Simulation summary

| Formula | Symmetry | System | Theory | Average surface stress (fxx + fyy)/2 (positive in tension) [N/m] |
|---|---|---|---|---|
| GaNV3 (010) | Cmcm, orthorhombic | terminated by Ga over 2 V | r2SCAN | 2.1 |
| beta-magnesium pyrovanadate (010) | - | terminated by O over O, O and Mg2V | r2SCAN | 1.1 |
| AsCo2NY (001) | Cmcm, orthorhombic | terminated by a half-occupied layer of YAs over Co | r2SCAN | 1.3 |
| C14 Os2Sm (10-11) | - | terminated by a half-occupied layer of Os over SmOs | r2SCAN | 3.0 |
| AsPdSr (0001) | P6_3/mmc, hexagonal | terminated by a half-occupied layer of Sr over PdAs | r2SCAN | -0.5 |
| InNa (111) | Fd-3m, cubic | terminated by Na over In | r2SCAN | 1.4 |
| cubic perovskite BaNbO3 (110) | - | terminated by a half-occupied layer of O over BaNbO | r2SCAN | 0.5 |
| ZnPt3O6 | Cmmm | (110) surface, ending in half a plane of ZnPt over 2 O | r2SCAN | -1.6 |